Computed values

| crystal | space group | system | method | remark | result |
|---|---|---|---|---|---|
| Cu (111), bare | - | reaction HBpin → B(pin)* + H* (HBpin = pinacolborane), 0.88 nm² surface unit cell | r2SCAN+rVV10 | - | B-H distance at the transition state (a bond that the reaction breaks) 1.70 Å; lower bound on the transition state's imaginary frequency 679 cm-1; zero-point correction to the transition-state energy (relative to the separated reactants) -0.16 eV |
| cubic diamond (C) | - | Pd at a substitutional site, q = +1, S = 1/2, no scattering by free electrons or holes | PBEsol (partly with r2SCAN force constants) + T-matrix and Boltzmann transport | the same calculation in r2SCAN missed its lab check on dopants that give free carriers; leaves out scattering by the defect's spin or reorientation; rough, as its spin state depends on the k-points | lattice thermal conductivity at 300 K (1e17 defects/cm³) 2270 W/(m K); lattice thermal conductivity at 300 K (1e18 defects/cm³) 2040 W/(m K); lattice thermal conductivity at 300 K (1e19 defects/cm³) 1260 W/(m K); lattice thermal conductivity at 300 K (1e20 defects/cm³) 365 W/(m K) |
| 1T-HfSe2 monolayer, free-standing, with adjacent upper-face and lower-face Se vacancies at minimum separation and one Mn atom | - | - | HSE06+rVV10 on r2SCAN+rVV10 geometries | not checked against measurements; the top is a crossing of two electronic states; the empty opening is metastable; assumes that the spin changes freely | barrier to pass through the sheet from where it lands 1.38 eV |
| unimolecular decomposition of isolated BaF⁺ to Ba and F⁺ | - | - | ωB97M-V//ωB97X-D3(BJ) | not checked against measurements | dissociation energy at 0 K 18.65 eV |
| amorphous InGaZnO4 | - | In atom (bonded to 6 O; 3.63 Å from the defect) at an O vacancy holding one H (charge +1; as H on metal; the missing O was bonded to 3 In and 1 Ga; nearest metals In at 1.9 Å, In at 2.1 Å, Ga at 2.4 Å, In at 2.4 Å and Ga at 3.3 Å) | DFT (r2SCAN) | such values missed their lab check, which had only other elements; a learned potential made the glass; includes a lasting rearrangement of the glass | quadrupole coupling C_Q of ¹¹⁵In 216 MHz; field-gradient asymmetry η 0.58 |
| monoclinic HfO2 | - | O–Si defect pair (O_i–Si_Hf), charge +1, spin 1/2, about C1 symmetry, nucleus: O with 3 Hf at 2.04 to 2.10 Å, 2.51 Å from the atom with the most spin | hybrid DFT (HSE06) | - | isotropic ¹⁷O hyperfine coupling a -2.87 MHz; axial ¹⁷O hyperfine coupling b (A∥ = a + 2b) -4.03 MHz; quadrupole coupling eQVzz/h of ¹⁷O 2.48 MHz; field-gradient asymmetry η 0.17; net spin on the atom (in its Voronoi cell) 0.020 electrons; net s spin on the atom (in its PAW sphere) 0.001 electrons |
| Ga vacancy near the interface of Al2O3 on GaN(0001) | - | d = 6.1 Å from interface 1 into GaN, (0001) Ga-face of GaN abutting Al2O3, NN: 4 N | hybrid DFT (HSE06) | one site in one model; the defect moves or rebonds away from this site; this method missed its lab check; includes rebonding | mass-weighted displacement ΔQ between the charge states (+3/0) 12.0 amu^½ Å |
| polar Pca2₁ ZrO2 containing Gd on 18.8% of cation sites together with compensating O-site vacancies on 4.69% of O sites | - | fully relaxed, one Zr26Gd6O61 special quasirandom structure (SQS), single-domain, x_1 along the long axis and x_3 along P, with P referenced to fluorite | DFT (PBEsol) | not checked against measurements; the polar phase is strongly distorted; a more distorted form of the stress-free polar phase is lower; linear only in small strains | piezoelectric constant d31 2.8 pm/V; piezoelectric constant d32 -1.3 pm/V; piezoelectric constant d15 4.3 pm/V; piezoelectric constant d24 13.7 pm/V |
| polar orthorhombic Hf0.5Zr0.5O2 whose cation sites are 3.12% Al and 3.12% Y, with 1.56% of the O sites vacant to compensate | - | relaxed lattice parameters and positions (zero stress), one Hf15Zr15AlYO63 SQS, no configurational averaging | r2SCAN+rVV10 | - | volume per cation site 33.69 Å³; mean polar displacement of the anions from their fluorite sites 0.252 Å |
| vacant O site in amorphous In–Ga oxide (In:Ga = 1:5) | - | sample #8, 180 atoms | DD-PBE0 + transition-state theory with r2SCAN prefactors | a learned potential made the glass; not checked against measurements | log10 of the defect's diffusivity in cm²/s (charge +2, at 100 °C) -21.6; log10 of the defect's diffusivity in cm²/s (charge +2, at 200 °C) -17.3; log10 of the defect's diffusivity in cm²/s (charge +2, at 300 °C) -14.5; log10 of the defect's diffusivity in cm²/s (charge +2, at 400 °C) -12.5 |
| LiNbO3 | No. 161 | (11-20) cleavage, LiNbO3-type structure, a corrugated cut whose sides interlock by 0.73 Å, with O outermost on both sides | DFT (r2SCAN) | not checked against measurements; a lower structure may be missing | relaxed work of separation (both faces together, in the 1×1 cell) 2.38 J/m² |
| amorphous In-Ga-Zn oxide (In:Ga:Zn = 1:3:2) | - | Ga atom (bonded to 4 O at 1.81 to 1.87 Å), defect-free, quenched sample 2 | r2SCAN with semicore states | such values missed their lab check; a learned potential made the glass | quadrupole coupling C_Q of ⁷¹Ga 15.6 MHz |
| electron-attachment-induced cleavage of vapor-phase TiCl(OH)2 into neutral Ti(OH)2 and the atomic chlorine anion | - | - | B2GP-PLYP-D3(BJ)//ωB97X-D3(BJ) | not checked against measurements | thermochemical threshold energy at 0 K 1.31 eV |
| SiMe3(OEt) adsorbed on TiN(111), with a full layer of O in the places of the next N, and H on one O in three | - | adsorbed without dissociation, 1.08/nm² | r2SCAN+rVV10 | an idealized termination | shortest hydrogen bond (O-H···O, from the surface's H to the acceptor) 1.67 Å; largest change in C-O bond length on adsorption 0.024 Å; largest change in Si-O bond length on adsorption 0.021 Å |
| clean W(110) surface after uptake of 7.1 F atoms/nm² | - | removal of one surface atom as W(g), surface unit cell of 0.85 nm² | rev-vdW-DF2//r2SCAN+rVV10 | not checked against measurements; an upper bound | removal energy (at the easiest site found, with any ligands taken from the surface) 9.01 eV |
| W(NtBu)2(NMe2)2 adsorbed on amorphous Si3N4 with 4.3 NH2 and 4.3 NH per nm² | - | adsorbed without dissociation, 0.43/nm² | rev-vdW-DF2//r2SCAN+rVV10 | not checked against measurements; partly dissociated, with a bond stretched by over 18%; one small patch, and a learned potential made the glass; the surface is metastable, as it has a lower form; a bond of the surface opens | adsorption energy (negative if bound) -1.15 eV |
| Al2O3 | No. 167 | corundum structure, (01-12)[0-111] shear, all other stress components relaxed | DFT (PBEsol) | not checked against measurements | engineering shear strain at the peak stress 18.8 % |
| Si | - | F–vacancy defect pair (F_i–v_Si), most favourable atomic arrangement for each defect charge | hybrid DFT (HSE06) | the spin is unsure | transition level above the valence band top at a hydrostatic volume change of -1.5% (0/-1) 0.990 eV; transition level above the valence band top at a hydrostatic volume change of +1.5% (0/-1) 0.917 eV; transition level above the valence band top at +2% biaxial strain in the (001) plane in the most favourable orientation (0/-1) 0.797 eV; transition level above the valence band top at -1% strain under uniaxial stress along [110] in the most favourable orientation (0/-1) 1.015 eV; transition level above the valence band top at +1% strain under uniaxial stress along [110] in the most favourable orientation (0/-1) 0.911 eV |
| Be-doped rock-salt MgO (1 Be replacing Mg in 16 formula units) | - | (111) film at +2% biaxial strain, space group Cm, pseudocubic axes a ≤ b ≤ c, single domain at 0 K and fixed strain | DFT (PBEsol) | not checked against measurements; r2SCAN+rVV10 misses the rise in permittivity seen in real (Be,Mg)O films | permittivity between fields of ±1 MV/cm (normal to the film) 11.1; polarization induced by 1 MV/cm (normal to the film) 0.89 μC/cm²; energy density stored at 1 MV/cm (normal to the film) 0.45 J/cm³ |
| an isolated pair of neutral Te and Hf atoms | - | lowest electronic state found, head-on collision, by centre-of-mass energy | scalar-relativistic LDA | not checked against measurements; lacks spin-orbit coupling, which matters here | distance of closest approach (at 1 eV) 1.919 Å; distance of closest approach (at 3 eV) 1.867 Å; distance of closest approach (at 10 eV) 1.737 Å; distance of closest approach (at 30 eV) 1.533 Å; distance of closest approach (at 100 eV) 1.246 Å |
| gas-phase dissociative ionization e⁻ + SnMe3(vinyl) → SnMe3⁺ + C2H3 + 2 e⁻ | - | - | PBE0-D3(BJ)//ωB97X-D3(BJ) | not checked against measurements | thermochemical threshold energy at 0 K 9.49 eV |
| the gas-phase dissociative electron attachment e⁻ + SbH2(iPr) → SbH2 + iPr⁻ | - | - | CCSD(T)//ωB97X-D3(BJ) | not checked against measurements | thermochemical threshold energy at 0 K 2.36 eV |
| SF6 on clean InP(110) | - | adsorbed without dissociation, 0.68/nm² | r2SCAN+rVV10 | at best metastable, as a reacted form is lower in r2SCAN+rVV10 | net Bader charge on the adsorbate -0.05 e; vacuum level shift on adsorption -0.16 eV |
| amorphous SiO2 with 4.1 OH groups/nm² | - | Si atom (in C5H15N2Si; bonded to 2 N and C, and to O of the surface) of the adsorbed product of the step O-H* + SiMe2(NMe2)2 → O-SiMe(NMe2)2* + CH4, adsorption density 0.69 nm⁻² | HSE06 ΔSCF on r2SCAN+rVV10 geometries | its lab check passed, but had no case like this; one small patch, and a learned potential made the glass; the surface is metastable, as it has a lower form; the product may have lower forms | core-level Si 2p3/2 binding energy (from the vacuum level of the adsorbate-free surface, calibrated to one measured line) 107.09 eV; core-level Si 2p3/2 binding-energy shift (relative to the substrate's own line) -1.82 eV |
| the reaction CH3NCH* → CH3N* + CH* on Si-terminated C54-TiSi2(111) | - | - | harmonic transition-state theory on RPBE//rev-vdW-DF2 | the surface itself rearranges | log10 of the forward rate constant in s⁻¹ (200 °C) 4.3; log10 of the forward rate constant in s⁻¹ (300 °C) 6.0; log10 of the forward rate constant in s⁻¹ (400 °C) 7.2; log10 of the backward rate constant in s⁻¹ (300 °C, per site at unit coverages) 2.4 |
| electron-induced dipolar dissociation of gaseous B(CF3)Cl2 into BCl2⁺ and CF3⁻ | - | - | r2SCAN-D4//ωB97X-D3(BJ) | not checked against measurements | thermochemical threshold energy at 0 K 9.90 eV |
| 5-layer stack of BN in Ab Bc Cb Ac Ca stacking | - | stacking sequence read from the bottom up, capital letters denote anions | r2SCAN+rVV10 | - | spacing between the facing atomic planes of layers 1 and 2 (from the bottom) 3.278 Å; spacing between the facing atomic planes of layers 2 and 3 (from the bottom) 3.276 Å; spacing between the facing atomic planes of layers 3 and 4 (from the bottom) 3.262 Å; spacing between the facing atomic planes of layers 4 and 5 (from the bottom) 3.285 Å |
| Mo (110), bare | - | reaction [C6H17N2Si]* + Ru(EtCp)2 → EtCp* + [C6H17N2Si]Ru(EtCp)* (Ru(EtCp)2 = bis(ethylcyclopentadienyl)ruthenium) at a full inhibitor layer of bis(dimethylamino)dimethylsilane (bound by SiMe2(NMe2)2 → SiC6H17N2* + ½ H2; 2.0 per nm²), surface cell area 1.54 nm², p = 10 Pa | transition-state theory on rev-vdW-DF2//r2SCAN+rVV10 | not checked against measurements; from a constrained structure, not a true saddle; the final products' energy is unknown; with estimated vibrations | log10 of the net rate per site in s⁻¹, ignoring competing reactions (150 °C) -54.9; log10 of the net rate per site in s⁻¹, ignoring competing reactions (250 °C) -44.7; log10 of the net rate per site in s⁻¹, ignoring competing reactions (350 °C) -37.7 |
| gas-phase dissociative electron attachment e⁻ + HfCp(OH)3 → HfCp(OH)2 + OH⁻ | - | - | B2GP-PLYP-D3(BJ)//ωB97X-D3(BJ) | not checked against measurements | thermochemical threshold energy at 0 K 3.64 eV |
| Pca2_1 ZrO2 (101) slab in vacuum (8 cation layers) | - | polar c axis, 3 O adsorbed as peroxide per 37 Å² cell on each surface | one-shot HSE06 on r2SCAN+rVV10 orbitals and geometries | this method missed its lab check; the k-mesh can miss a band edge | ionisation energy (from the bulk band edge, polarization's positive face) 7.82 eV; ionisation energy (from the bulk band edge, polarization's negative face) 9.77 eV |
| diffusion of the Si vacancy along the (111) twin boundary in MnP-type NiSi | - | - | DFT (r2SCAN) | not checked against measurements | migration barrier (along [1-10]) 1.52 eV; migration barrier (in the plane, perpendicular to [1-10]) 1.52 eV; migration barrier in the easiest direction minus the bulk's 0.56 eV; migration barrier in the easiest direction minus the bulk's, plus the segregation energy 0.36 eV |
| Al(CH3CH(CH2)CH3)2(N(CH3)2) adsorbed on Al-terminated γ-TiAl(110) | - | - | optB88-vdW//rev-vdW-DF2 | the same calculation in rev-vdW-DF2 missed its lab check on binding energies | harmonic free energy of adsorption at 10 Pa (200 °C) -0.38 eV; harmonic free energy of adsorption at 10 Pa (300 °C) -0.06 eV; harmonic free energy of adsorption at 10 Pa (400 °C) 0.25 eV |